DFT results

compound	system	functional	remark	formation energy SD over void-adjacent sites (net charge 0) [eV]	formation energy SD over void-adjacent sites (net charge -1) [eV]	formation energy SD over void-adjacent sites (net charge -2) [eV]
interstitial O2 molecule in amorphous In-Ga-Zn oxide (In:Ga:Zn = 1:2:1)	Fermi level at the bottom of the conduction band, with O2 gas as the reference state	HISS	a learned potential made the glass; not checked against measurements, and a related check on crystals missed; without dispersion	0.34	0.38	0.43